Calculated properties

Formula & Space group & Method & Result \\
\hline
Al2 In4 N1 Sb5 & Pm, monoclinic & r2SCAN+D4 & DOS within ~0.4 eV of EF 0.142 states/eV per atom \\
Cr1 Ga2 Te4 & P-3m1, trigonal & r2SCAN+rVV10+SOC & magnetization M 0.54 μB/atom \\
Cd1 Hg2 Se1 Te3 Zn1 & Pmm2, orthorhombic & PET-OMat-S (machine-learned potential) & volume per atom 33.2 A^3/atom \\
Ag1 Au1 Ba1 Mg2 & I4mm, tetragonal & r2SCAN+SOC & formation enthalpy -0.44 eV per atom \\